Simulation summary

## w-aluminium nitride, nearest-neighbor Ge<sub>Al</sub>–Li<sub>Al</sub> pair, charge 0, spin 1/2, about Cs symmetry, nucleus: Al with 4 N at 1.87 to 1.90 Å, 1.89 Å from the atom with the most spin
HSE results
remark: the isotropic part lacks core polarization
²⁷Al Fermi contact coupling A<sub>iso</sub>: -27.4 MHz
²⁷Al anisotropic hyperfine constant b (A∥ = a + 2b): 1.09 MHz

## alpha-Al2O3 (space group R-3c), Ca on Al's site next to interstitial H, charge +1, spin 1/2, about C1 symmetry, nucleus: Al with 6 O at 1.79 to 2.03 Å, 2.01 Å from the atom with the most spin
DD-PBE0 on HSE06 geometries results
remark: the isotropic part lacks core polarization
²⁷Al Fermi contact coupling A<sub>iso</sub>: -14.2 MHz
²⁷Al anisotropic hyperfine constant b (A∥ = a + 2b): 0.58 MHz